NaMg2TcN4 in Pmn21 was studied in r²SCAN shifted to the HSE06 gap, where its long-wavelength index of refraction equals 2.35, its clamped-ion dielectric permittivity ε(∞) equals 5.54, its index of refraction at 589 nm equals 2.52, its Δn(λ → ∞) equals 0.033, its birefringence at a wavelength of 589 nm equals 0.038 and its Abbe's number equals 9.3. Within DFT (r2SCAN), LaNiAsO in P4/nmm is found to have a number of 5d electrons per lanthanum atom in filled states of 1.4, an occupied La 5d band centre relative to E_F of -4.20 eV, a number of 4f electrons per lanthanum atom in filled states of 0.2, an occupied La 4f band centre relative to E_F of -3.35 eV, a number of 3d electrons per nickel atom in filled states of 8.9 and an occupied Ni 3d band centre relative to E_F of -2.25 eV. LaAg₆In₆ in Immm was studied in DFT (r2SCAN), where its bandwidth of hyperbolic dispersion equals 0.00 eV and its ⟨ε_2^inter⟩ (800–2500 nm) equals 45. Mg3MnCl8 in R-3m was studied in r²SCAN+U+rVV10, where its Weiss constant θ equals -6.6 K. Within DFT (r2SCAN), Y₃ZnGa₃ in C2/m is found to have a stiffness coefficient c46 of 3.1 GPa. Within r²SCAN+rVV10, Na₂TlAgBr₆ in R3 is found to have a mean Bader charge on sodium atoms of 0.87 e, a mean Bader charge on thallium atoms of 1.12 e, a mean Bader charge on silver atoms of 0.57 e and a mean Bader charge on bromine atoms of -0.57 e. Within DFT (r2SCAN), La₂Ag₂GeSi in P3m1 is found to have a La-5d N(E_F) per eV per La atom of 0.20, a La-4f N(E_F) per eV per La atom of 0.015, an Ag-4d N(E_F) per eV per Ag atom of 0.022, a Ge-4s N(E_F) per eV per Ge atom of 0.002, a Ge-4p N(E_F) per eV per Ge atom of 0.052 and a Si-3p N(E_F) per eV per Si atom of 0.062. Within r²SCAN+U+rVV10, MnSiF₆·6H₂O in P3̄ is found to have a density of states effective mass for electrons of 0.36 m₀, an effective density of states in the conduction band at 300 K of 5.3e+18 cm^-3, a splitting between the lowest CB and the next like-spin CB of 1.48 eV, a separation between the spin-up and spin-down conduction band minima of 0.17 eV, an effective hole mass for density of states calculations of 23 m₀ and a N_V (300 K) of 2.8e+21 cm^-3. Within DFT (r2SCAN), Mg₂ZnMoN₄ in I4̄2m is found to have a m_n* parallel to the (001) plane of 0.40 m₀ and an electron m* (∥ c) of 2.7 m₀. Within DFT (r2SCAN), LuAg₄ in I4/m is found to have an incompressibility of 98 GPa. Within DFT (r2SCAN), Y2Rh6C in Fm-3m (remark: metallic, and in good metals electrons carry most of the heat) is found to have a K/μ of 2.23, a longitudinal sound velocity of 5.56 km s⁻¹, a transverse speed of sound of 2.94 km s⁻¹, a Debye sound velocity v_D of 3.29 km s⁻¹, a θ_Debye of 397 K and a glass limit of κ_lat of 1.0 W m-1 K-1. Sc3Hf4Zr2 in P-1 was studied in DFT (r2SCAN), where its Sc-3d N(E_F) per eV per Sc atom equals 0.72, its Hf-5d N(E_F) per eV per Hf atom equals 0.69 and its Zr-4d N(E_F) per eV per Zr atom equals 0.71.